Simulation summary

Calculations on the reaction SiCl4* → SiCl3* + Cl* on Si-terminated tetragonal WSi2(112) with RPBE//rev-vdW-DF2 (remark: the saddle is mainly another motion than the bond's breaking; the reactant is unbound in this method, so this means little) yield an activation energy from the adsorbed reactant of 0.76 eV.

With r2SCAN+rVV10//rev-vdW-DF2, we obtain for the reaction Si(CH3)(OC(CH3)(CHC(CH3)(O)))* → acac* + SiCH3* on Cu(111) (acac: acetylacetonate) (remark: the same calculation in rev-vdW-DF2 missed its lab check) an activation energy from the adsorbed reactant of 0.61 eV.

With r2SCAN+rVV10//rev-vdW-DF2, we obtain for the reaction Mo(CH2CHCH2)Cp(CO)2* → Mo(cyclo[CCHCHCHCH])(CH2CHCH2)(CO)2* + H* on Mo(110) precovered with 1.7 (Cp) per nm² (1.75 nm² cell) (remark: the same calculation in rev-vdW-DF2 missed its lab check on clean surfaces' barriers; an adsorbed state may be short-lived) an activation energy from the adsorbed reactant of 1.24 eV.

With r2SCAN+rVV10//rev-vdW-DF2, we obtain for the reaction Al(CH3CH(CH2)CH3)2Br* → Al(CH3CH(CH2)CH3)2* + Br* on Al-terminated γ-TiAl(110) (remark: the same calculation in rev-vdW-DF2 missed its lab check; the slab's lower magnetic state isn't used) an activation energy from the adsorbed reactant of 0.16 eV and a transition-state level on the energy profile, with the gas-phase reactant as zero of -1.52 eV.

With RPBE//rev-vdW-DF2, we obtain for the reaction CH3NH2* → CH3* + NH2* on Ir(111) (remark: a stray imaginary mode, so a lower structure may lie near) an activation energy from the adsorbed reactant of 2.65 eV and a transition-state level on the energy profile, with the gas-phase reactant as zero of 1.90 eV.

Calculations on the dissociation of adsorbed CHNH₂ into adsorbed CHNH and adsorbed H on the Si-terminated (021) surface of C49-TiSi₂ (indexed with a < c < b) with RPBE//rev-vdW-DF2 (remark: the surface itself rearranges) yield an activation energy from the adsorbed reactant of 1.04 eV.

Calculations on the reaction Rh(acac)(cod)* → Rh(cod)* + acac* on Rh(111) precovered with 5.7 NH per nm² (1.57 nm² cell, acac: acetylacetonate, cod: 1,5-cyclooctadiene) with r2SCAN+rVV10//rev-vdW-DF2 (remark: the same calculation in rev-vdW-DF2 missed its lab check on clean surfaces' barriers; the slab's lower magnetic state isn't used) yield an activation energy from the adsorbed reactant of 0.70 eV and a transition-state level on the energy profile, with the gas-phase reactant as zero of -0.87 eV.

With r2SCAN+rVV10//rev-vdW-DF2, we obtain for the reaction Ta(CH3)* → Ta* + CH3* on N-terminated ε-TaN(10-11) (remark: the same calculation in rev-vdW-DF2 missed its lab check) an activation energy from the adsorbed reactant of 1.11 eV.

With RPBE//rev-vdW-DF2, we obtain for the reaction Al(CH3)2ClI* → Al(CH3)2Cl* + I* on Al-terminated θ-CuAl2(001) precovered with 8.2 Cl per nm² (1.46 nm² cell) (remark: the surface itself rearranges; the layer rearranges into a higher form than its reference, and a lower one may exist; only an estimate, as no saddle converged; the top lies below the separated reactants or products) an activation energy from the adsorbed reactant of -0.14 eV and a transition-state energy relative to the separately adsorbed products of 0.21 eV.

With optB88-vdW//rev-vdW-DF2, we obtain for decomposition of adsorbed CH₃OH to adsorbed CH₃ and adsorbed OH on the Co(0001) surface (remark: the same calculation in rev-vdW-DF2 missed its lab check; the path may rise further; a lower path, on which other bonds change too, may exist; only an estimate, as no saddle converged) an activation energy from the adsorbed reactant of 0.97 eV and a transition-state level on the energy profile, with the gas-phase reactant as zero of 0.36 eV.

Calculations on the reaction iPr-dad* → 2 CH3CH(CH3)NCH* on Si-terminated CoSi2(111) (iPr-dad: 1,4-diisopropyl-1,4-diazabutadiene) with rev-vdW-DF2 (remark: this method missed its lab check) yield an activation energy from the adsorbed reactant of 0.94 eV and a transition-state level on the energy profile, with the gas-phase reactant as zero of -1.60 eV.

Calculations on Al(N(CH₃)₂)(Me-amd)* → Al(Me-amd)* + N(CH₃)₂* on the Al/Rh-terminated RhAl(110) surface (Me-amd: N,N'-dimethylacetamidinate) with RPBE//rev-vdW-DF2 yield an activation energy from the adsorbed reactant of 0.88 eV.

Calculations on the reaction Ru(cod)(CO)* → Ru(cod)* + CO* on Ru(0001) (cod: 1,5-cyclooctadiene) with rev-vdW-DF2 (remark: this method missed its lab check; an earlier saddle may be higher) yield an activation energy from the adsorbed reactant of 0.29 eV.

With optB88-vdW//rev-vdW-DF2, we obtain for loss of one F atom from adsorbed SiClF₃ to the surface, forming SiClF₂* and F*, on Si-terminated Mo₃Si(110) (remark: the same calculation in rev-vdW-DF2 missed its lab check) an activation energy from the adsorbed reactant of 0.66 eV and a transition-state level on the energy profile, with the gas-phase reactant as zero of 0.30 eV.

Calculations on the reaction Mo(N(CH3)2)2* → Mo(N(CH3)2)* + N(CH3)2* on Si-terminated hexagonal MoSi2(10-11) with RPBE//rev-vdW-DF2 (remark: only an estimate, as no saddle converged) yield an activation energy from the adsorbed reactant of 0.22 eV.

With RPBE//rev-vdW-DF2, we obtain for the reaction Ir(acac)(CO)2* → Ir(acac)(CO)* + CO* on Al/Ir-terminated IrAl(110) (acac: acetylacetonate) an activation energy from the adsorbed reactant of 0.42 eV and a transition-state level on the energy profile, with the gas-phase reactant as zero of -0.49 eV.